{"compound": "α-cristobalite SiO2(101) with 4.9 single silanols per nm²", "system": "band of the O-H stretch of hydrogen-bonded OH bonded to Si (one mode per cell) at the reacting site after the step O-H* + Ru(EtCp)(dmpd) → O-Ru(EtCp)* + Hdmpd (dmpd = 2,4-dimethylpentadienyl), 1.6 nm² cell", "method": "r2SCAN+rVV10", "remark": "such values missed their lab check in r2SCAN+rVV10; the product may have lower forms", "harmonic wavenumber [cm-1]": 3506, "harmonic band position after H → D exchange [cm-1]": 2556}
{"compound": "HfO2(-111) (monoclinic, hydroxylated, terminal OH 2.3/nm², bridging OH 2.3/nm²)", "system": "band of the skeletal bend at Hf bonded to seven O (mixed with the Hf-O stretch of O bonded to C and Hf; antisymmetric Hf-O stretch of O bonded to C and two Hf; one mode per cell) at the reacting site after the step O-H* + Hf(OMe)4 → O-Hf(OMe)3* + MeOH, 1.3 nm² per periodic cell", "method": "rev-vdW-DF2", "remark": "such values missed their lab check in r2SCAN+rVV10; the product may have lower forms; less sure, as it couples to atoms that were held", "harmonic wavenumber [cm-1]": 451}